DFT results

Na2PbGeTe2Se2 (No. 42) | DFT (r2SCAN) | volumetric mass density 5.378 g/cm³ | average nearest-neighbour interatomic distance 2.663 angstrom | unit cell dimension a 10.41 angstrom | length of lattice vector b 11.23 angstrom | lattice parameter c 7.813 angstrom | mean nearest-neighbour (NN) separation for selenium 2.372 angstrom
WTi3CN (No. 38) | DFT (r2SCAN) | volumetric mass density 7.824 g/cm³ | average nearest-neighbour interatomic distance 2.051 angstrom | unit cell dimension a 3.063 angstrom | length of lattice vector b 7.032 angstrom | lattice parameter c 6.965 angstrom | mean W-site bond distance (CN = 3) 2.109 angstrom